DFT results

## Rh(111) slab with a single Ir-for-Rh substitution at 2.2 Å depth
rev-vdW-DF2 results
Ir height above the topmost atoms of the clean surface: -2.14 Å
Ir off-centering distance: 0.01 Å
minimum Ir–Rh interatomic distance: 2.65 Å
q_Bader(Ir): -0.06 e
maximum host-atom displacement: 0.01 Å